Simulation summary

Formula  Symmetry  Case  Method  Strain averaged over the two transverse directions [%]
Al4Ni3Pt  R3  -0.5% [0001] uniaxial strain  PBEsol  0.164
TiReSi  P-62m  +2% uniaxial strain along [0001]  PBE  -0.480
ordered GaP0.25As0.75  R3m  -4.5% [0001] uniaxial strain  PBE  0.894
CuPt-ordered In0.5Ga0.5Sb  R3m  -1% [11-20] uniaxial strain  PBEsol  0.269
Ba2O6PbZr  P4/mmm  +1% [110] uniaxial strain  PBEsol  -0.259
ordered Sn0.1Si0.4Ge0.5  I-4m2  +2% [001] uniaxial strain  PBEsol  -0.540
CGeSi2  P3m1  -1.5% [0001] uniaxial strain  PBE  0.677
AlGa2N3  P3m1  +2.4% [11-20] uniaxial strain  LDA  -0.609